Calculated properties

## V_O near the a-SiO$_{2}$/a-InGaZnO$_{4}$ interface, model 2, 0.5 Å into the amorphous InGaZnO4 from interface 1
DFT-HSE06 results
remark: one site in one model; one charge is only metastable; the glass itself may hold the carrier; includes a wider rearrangement of the stack; this method missed its lab check
(0/-2) charge transition level above the VBM of amorphous InGaZnO$_{4}$: 3.32 eV